wurtzite aluminium nitride (P6_3mc, No. 186), Be_Al–Mg_Al, ground-state structure at each charge state q
functional: HSE
remark: its two charges lie on unlike sites or axes; not checked against measurements
transition level above the valence band top at a hydrostatic volume change of -1.5% (0/-1): 0.684 eV
transition level above the valence band top at a hydrostatic volume change of +1.5% (0/-1): 0.801 eV
transition level above the valence band top at -2% biaxial strain in the (001) plane (0/-1): 0.977 eV
transition level above the valence band top at +2% biaxial strain in the (001) plane (0/-1): 0.516 eV
transition level above the valence band top at -1% strain under uniaxial stress along [100] in the most favourable orientation (0/-1): 0.807 eV
transition level above the valence band top at +1% strain under uniaxial stress along [100] in the most favourable orientation (0/-1): 0.714 eV

Si3Ge (P-4m2) with V on 6.25% of the Ge sites (7.5×10²⁰ cm⁻³), ordered alloy, periodic array of neutral dopants, at the undoped r2SCAN lattice, no spin-orbit coupling
functional: LAK on r2SCAN geometries
remark: not checked against measurements; the conduction band edge is ill-defined
shift on doping of the lowest level into which the conduction band edge splits (minority spin): -0.276 eV
spectral weight of the lowest level into which the conduction band edge splits (minority spin): 30 %
shift on doping of the second-lowest level into which the conduction band edge splits (minority spin): 0.230 eV
spectral weight of the second-lowest level into which the conduction band edge splits (minority spin): 58 %